formula & system & theory & remark & result \\
\hline
aqueous-phase reaction H2O + SiF2(NH2)(N(SiH3)2) → SiF2(OH)(NH2) + SiH3(NHSiH3) & purely implicit solvation in pure water, undissociated molecules at 1 M & PBE0-D3(BJ)/SMD//B3LYP-D4 & checked against only a few measurements & Gibbs free energy of reaction at 25 °C -38.1 kJ/mol \\
aqueous-phase reaction between H2O and Ti(OH)3(OTiF(OH)2) producing TiF(OH)3 and Ti(OH)4 & purely implicit solvation in pure water, undissociated molecules at 1 M & LC-ωPBE-D3(BJ)/SMD//B3LYP-D4 & checked against only a few measurements & Gibbs free energy of reaction at 25 °C 8.1 kJ/mol \\
the aqueous reaction H2O + In(OH)2(NH2)(H2O) → NH3 + In(OH)3(H2O) & undissociated molecules at 1 mol/L in pure water, no explicit solvent & PBE0-D3(BJ)/SMD//B3LYP-D4 & checked against only a few measurements & Gibbs free energy of reaction at 25 °C 36.9 kJ/mol \\
the aqueous reaction HF + Ta(O)(OH)2(NHTa(O)(OH)2) → Ta(O)(OH)2(NH2) + Ta(O)F(OH)2 & undissociated molecules at 1 mol/L in pure water, no explicit solvent & r2SCAN-D4/SMD//B3LYP-D4 & checked against only a few measurements; the continuum hydrates HF too weakly & Gibbs free energy of reaction at 25 °C -84.4 kJ/mol \\
transformation of HF plus GeF3(SiH3) into GeF4 plus SiH4 under aqueous conditions & purely implicit solvation in pure water, undissociated molecules at 1 M & ωB97M-V/SMD//B3LYP-D4 & checked against only a few measurements; the continuum hydrates HF too weakly & Gibbs free energy of reaction at 25 °C 9.3 kJ/mol; electronic energy change of the reaction 17.5 kJ/mol \\
transformation of HOCl plus SiH2(SiH3)2 into HCl plus SiH(OH)(SiH3)2 under aqueous conditions & purely implicit solvation in pure water, undissociated molecules at 1 M & LC-ωPBE-D3(BJ)/SMD//B3LYP-D4 & checked against only a few measurements & Gibbs free energy of reaction at 25 °C -318.6 kJ/mol \\
aqueous reaction H3PO4 + [SiF3(OB(OH)3)]⁻ → SiF3(OP(O)(OH)2) + [B(OH)4]⁻ & purely implicit solvation in pure water, undissociated molecules at 1 M & ωB97M-V/SMD//B3LYP-D4 & checked against only a few measurements & Gibbs free energy of reaction at 25 °C 52.0 kJ/mol; electronic energy change of the reaction 53.9 kJ/mol \\
the aqueous reaction NH3 + Si(OH)2(SiH3)2 → Si(OH)2(NH2)(SiH3) + SiH4 & undissociated molecules at 1 mol/L in pure water, no explicit solvent & ωB97M-V/C-PCM//B3LYP-D4 & checked against only a few measurements & Gibbs free energy of reaction at 25 °C -81.0 kJ/mol \\
aqueous reaction H3PO4 + [Si(OH)3(OIn(OH)3)]⁻ → [P(O)(OH)2(OIn(OH)3)]⁻ + Si(OH)4 & purely implicit solvation in pure water, undissociated molecules at 1 M & ωB97M-V/C-PCM//B3LYP-D4 & checked against only a few measurements & Gibbs free energy of reaction at 25 °C -42.7 kJ/mol \\
transformation of CH3C(O)OOH plus SiH(GeH3)(SiH3)2 into CH3COOH plus Si(OH)(GeH3)(SiH3)2 under aqueous conditions & purely implicit solvation in pure water, undissociated molecules at 1 M & DLPNO-CCSD(T)/CBS//B3LYP-D4 plus ωB97M-V/SMD solvation & checked against only a few measurements & Gibbs free energy of reaction at 25 °C -404.1 kJ/mol \\
transformation of HCl plus Si(OH)(OSiH3)3 into H2O plus SiCl(OSiH3)3 under aqueous conditions & purely implicit solvation in pure water, undissociated molecules at 1 M & r2SCAN-D4/SMD//B3LYP-D4 & checked against only a few measurements & Gibbs free energy of reaction at 25 °C 9.9 kJ/mol \\
transformation of CH3C(O)OOH plus SiHF(GeH3)2 into CH3COOH plus SiF(OH)(GeH3)2 under aqueous conditions & purely implicit solvation in pure water, undissociated molecules at 1 M & DLPNO-CCSD(T)/CBS//B3LYP-D4 plus ωB97M-V/SMD solvation & checked against only a few measurements & Gibbs free energy of reaction at 25 °C -445.8 kJ/mol \\